With r2SCAN molecular dynamics, we obtain for the recoil ejection of O from the surface of initially bare Ge(100), with buckled dimers (p(2×2)), then modified (added O: 3.1 per nm²) (kick along the outward normal to the O atom, which has 2 O-Ge bonds to the surface and lies 0.13 Å below the highest atom, 1.28 nm² cell at 0 K, one trajectory after a recoil of 7.963 eV) a perpendicular kinetic energy E⊥ of O at 5.55 fs of 7.46 eV, a perpendicular kinetic energy E⊥ of O at 11.51 fs of 5.73 eV, a perpendicular kinetic energy E⊥ of O at 17.35 fs of 3.79 eV, a perpendicular kinetic energy E⊥ of O at 26.32 fs of 2.19 eV, a perpendicular kinetic energy E⊥ of O at 37.54 fs of 1.47 eV and a perpendicular kinetic energy E⊥ of O at 50.85 fs of 0.95 eV.
With r2SCAN molecular dynamics, we obtain for the recoil ejection of O from the surface of clean wurtzite ZnO(10-10) surface (outward normal impulse on the oxygen atom, bound to the surface via 4 zinc neighbors and recessed 0.99 Å from the highest atom, recoil energy 8.016 eV, one trajectory in a 1.34 nm² cell at 0 K) a perpendicular kinetic energy E⊥ of O at 5.56 fs of 7.40 eV, a perpendicular kinetic energy E⊥ of O at 11.4 fs of 6.60 eV, a perpendicular kinetic energy E⊥ of O at 16.59 fs of 5.49 eV, a perpendicular kinetic energy E⊥ of O at 23.8 fs of 3.44 eV, a perpendicular kinetic energy E⊥ of O at 33.14 fs of 2.15 eV and a perpendicular kinetic energy E⊥ of O at 42.72 fs of 1.42 eV.